DFT results

- migration of Nb atoms through the bulk copper lattice: DFT (r2SCAN) (remark: this method missed its lab check) relative stability of substitutional Nb (energy above the lowest-energy Nb state there) 0.00 eV, ΔE(Nb_Cu–V_Cu) vs. the lowest-energy Nb configuration there 1.08 eV